Task: estimate the r2SCAN+rVV10 result for the band of the umbrella of CH3 bonded to N (mixed with the antisymmetric deformation of CH3 bonded to N; 6 modes per cell) at the reacting site after the step La-O-H* + Hf(NMe2)4 → La-O-Hf(NMe2)3* + HNMe2 (earlier: LaCp3 binds at O-H and loses Cp as CpH, then H2O replaces the grafted group's Cp with OH, releasing CpH (twice)) on α-cristobalite SiO2(101) with 4.9 single silanols per nm² (1.6 nm² cell) (remark: not checked against measurements; other bonds also changed, which the equation doesn't show; the product may have lower forms).
Answer: IR band intensity per simulation cell (electric field along the surface normal) 2.0 km/mol

Q: What does TASK on r2SCAN geometries give for Ge-doped diamond (Fd-3m) with [Ge] = 5.5×10²¹ cm⁻³ (3.12 at.% on C sites) (periodic dopants in the neutral charge state, lattice vectors of the r2SCAN-relaxed undoped host, spin-orbit effects omitted) (remark: not checked against measurements)?
A: The E_v(doped) − E_v(undoped) for the lowest sublevel of the split edge is -2.231 eV, the spectral weight of the lowest VBM-derived level is 8 %, the valence band edge shift due to doping (second split component from the bottom) is 0.358 eV and the spectral weight in the next-to-lowest level arising from valence band edge splitting is 86 %.

Q: What does rev-vdW-DF2 give for the AlCl3/NiAl(110) adsorption system (Al/Ni-terminated, precovered with 22.4 Ni atoms nm⁻²) (periodic surface cell of 0.94 square nanometres) (remark: the surface itself rearranges; the program warned about an electronic state; the layer rearranges into a higher form than its reference, and a lower one may exist)?
A: The minimum bond length from adsorbed-species aluminum to surface nickel is 2.50 Å, the minimum bond length from adsorbed-species chlorine to surface nickel is 2.17 Å and the max. Al-Cl bond length (adsorbate) is 2.30 Å.

Task: estimate the r2SCAN+rVV10//rev-vdW-DF2 result for SiH3CH3* → SiH2CH3* + H* on Ru/Si-terminated CsCl-type RuSi(110) with 13.4 O/nm² preadsorbed (periodic surface cell of 0.97 square nanometres) (remark: the same calculation in rev-vdW-DF2 missed its lab check on clean surfaces' barriers; the surface itself rearranges; the layer rearranges into a lower form than its reference; it may split as it lands; the layer has a lower arrangement that the search missed; counts from the reactant's rearranged layer; the top may be too high, as its layer is in a higher form than the reactant's; may include a further rebuilding of the surface; the barrier may be too low, as DFT didn't follow the whole path).
Answer: transition-state energy relative to the adsorbed reactant 1.34 eV

Q: What does ωB97M-V//ωB97X-D3(BJ) give for the gas-phase dissociation CoCp(SMe2)⁺ → Co(SMe2) + Cp⁺ (remark: not checked against measurements; a ground state's spin is unsure)?
A: The dissociation energy D_0 is 6.19 eV.

Q: What does B2GP-PLYP-D3(BJ)//ωB97X-D3(BJ) give for the gas-phase ion-pair formation e⁻ + SbMe2(OSiMe3) → SbMe2⁺ + OSiMe3⁻ + e⁻ (remark: not checked against measurements)?
A: The thermodynamic threshold (T = 0 K) is 8.32 eV.

Task: estimate the HSE06 result for the vacancy–B complex (V(Ga)–B(Ga)) in zinc blende GaAs (No. 216) (charge -1, spin 1, about Cs symmetry, nucleus: As with 4 Ga at 2.45 to 2.48 Å, 6.87 Å from the atom with the most spin, mean of 2 alike) (remark: the isotropic part lacks core polarization; in a test radical the isotropic part was over 25% off the all-electron value).
Answer: arsenic-75 hyperfine tensor eigenvalue with the smallest absolute value 0.37 MHz, intermediate-magnitude principal value of the ⁷⁵As hyperfine tensor 0.76 MHz and principal HFCC A(⁷⁵As), greatest in magnitude 26.1 MHz

Q: What does rev-vdW-DF2 give for an ordered monolayer of the carboxylic acid C11H5F17O2 (R-COOH → RCOO* + ½ H2, R = 1H,1H,2H,2H-perfluorodecyl) on (111) face of bare gold (molecules packed at 2.75 per nm², 1 to a cell) (remark: not checked against measurements; without the herringbone reconstruction)?
A: The reaction energy per molecule relative to the uncoated surface and gas-phase molecules (negative = favorable) is -0.31 eV, the area-normalized reaction energy with respect to the uncoated substrate and the vapor (negative values favorable) is -0.9 eV/nm² and the work function of the bare surface is 5.47 eV.

Task: estimate the harmonic transition-state theory on RPBE//rev-vdW-DF2 result for the decomposition of SiCl4* to SiCl3* + Cl* over silicon-terminated Mo3Si(110) with preadsorbed bromine (7.4 atoms/nm²) (periodic surface cell of 1.35 square nanometres) (remark: the saddle has no imaginary mode on a rigid slab; the layer rearranges into a higher form than its reference, and a lower one may exist; a lower path may have been missed; may be too fast, as any rise to the separated fragments isn't counted; the reactant is unbound in this method, so this means little).
Answer: log10 of the rate constant of the forward reaction in s⁻¹ at 200 °C -28.1, log10 of the rate constant of the forward reaction in s⁻¹ at 300 °C -21.1 and log10 of the rate constant of the forward reaction in s⁻¹ at 400 °C -16.2

Task: estimate the r2SCAN+rVV10 result for a single O adatom on Cu(110).
Answer: nearest-neighbour distance to Cu at the preferred adsorption site 1.99 Å, vertical distance above the outermost atom of the clean surface, at the minimum-energy site 0.61 Å, Bader charge in the ground-state adsorption site -1.09 e and adatom local spin magnetic moment, magnitude, by Hirshfeld analysis at the energetically most favorable site 0.00 μB

Q: What does one-shot HSE06 on r2SCAN+rVV10 orbitals and geometries give for a free-standing (100) slab of polar orthorhombic (Pca21) HfO2 with 6 cation layers (c is the polar axis, 1×2 cell, bare, 1 Be substituting Hf plus 1 missing O per 51 Å² cell, in the film's middle layers) (remark: not checked against measurements; the doped film is only metastable; includes a rearrangement of a face)?
A: The solution energy per Be from wurtzite-type (B4) BeO, precipitating monoclinic HfO2 is 2.010 eV per Be.

Q: What does RPBE//rev-vdW-DF2 give for Si2H6* dissociating to SiH3SiH2* + H* on Ru(10-15) at 2.4 Me-amd/nm² (1.69 nm² cell, Me-amd: N,N'-dimethylacetamidinate) (remark: an adsorbate has partly split; an adsorbed state may be short-lived; it may split as it lands)?
A: The transition-state energy relative to the adsorbed reactant is 0.06 eV.

Task: estimate the HSE06 result for the Cl–C complex (Cl(C)–C(Si)) in 4H-SiC (at the hexagonal C site and the quasi-cubic Si site, total magnetic moment 0 μB (charge +3) and 1 μB (charge +2), metastable state of charge +2) (remark: such values missed their lab check).
Answer: spectral width of the emission at T = 0 K (e⁻ capture, initial q = +3) 0.40 eV and emission linewidth at 0 K for hole capture by the +2 charge state 0.44 eV

Task: estimate the ωB97M-V//r2SCAN+rVV10 result for the reaction La(CH3COO)3* + 3 H* (on O) → La vacancy holding 3 H + La(CH3COO)3(g) at a top La atom (originally bonded to 6 O) on clean (0001) face of hexagonal-phase La2O3 (in-plane supercell area: 1.20 nm2) (remark: not checked against measurements; a state may be metastable).
Answer: ΔE_des of the etch product 5.20 eV

Task: estimate the PBEsol on HSE06 geometries result for the W–Sr complex (W(Hf)–Sr(Hf)) in ordered Hf0.5Zr0.5O2 (No. 7) (polar orthorhombic phase, Hf and Zr in alternate (001) planes, charge +1, spin 1/2, about C1 symmetry, nucleus: O with 1 O at 2.08 Å, 2 Zr at 2.20 to 2.33 Å and 2 Hf at 2.21 to 2.24 Å, 2.08 Å from the atom with the most spin) (remark: this charge is never the stable one).
Answer: a_iso(¹⁷O) -51.1 MHz, ¹⁷O anisotropic hfi parameter (A∥ − a)/2 -54.5 MHz, electric quadrupole interaction constant eQV_zz/h of O-17 -4.93 MHz and spin density integrated over the atom's Voronoi cell 0.343 electrons

Task: estimate the harmonic transition-state theory on r2SCAN+rVV10//rev-vdW-DF2 result for the reaction Cu(hfac)(vtms)* → Cu(CF3C(O)CC(CF3)O)(vtms)* + H* on Al-terminated θ-CuAl2(001) precovered with 15.9 Al per nm² (1.83 nm² cell, hfac: hexafluoroacetylacetonate, vtms: vinyltrimethylsilane, SiC5H12) (remark: the same calculation in rev-vdW-DF2 missed its lab check on clean surfaces' barriers; the surface itself rearranges; a bond is so stretched that an adsorbate may be little more than its pieces; an adsorbed state may be short-lived; it may split as it lands; the barrier may be far too high, as the path may not begin at the reactant's lowest pose; may be too fast, as any rise to the separated fragments isn't counted).
Answer: log10 of the rate constant of the forward reaction in s⁻¹ at 200 °C -11.6, log10 of the rate constant of the forward reaction in s⁻¹ at 300 °C -7.2 and log10 of the rate constant of the forward reaction in s⁻¹ at 400 °C -4.0